r²SCAN+rVV10 with HSE06 band edges predicts that a BaF2 (111)/K2S (111) junction has a VBO (BaF2 − K2S) of -4.55 eV and a CBO (BaF2 − K2S) of 0.925 eV. r²SCAN+rVV10 with HSE06 band edges predicts that a Si (100)/SrZnF4 (001) junction has a VBO (Si − SrZnF4) of 5.48 eV and a CBO (Si − SrZnF4) of -1.06 eV. DFT (r2SCAN) gives BeGa4GeP8SnZn in P-42m a shear elastic modulus of 57 GPa and a Young's modulus E of 139 GPa. r²SCAN+rVV10 predicts that CuSn3Ti5 in P63/mcm has a formation enthalpy of -0.41 eV/atom.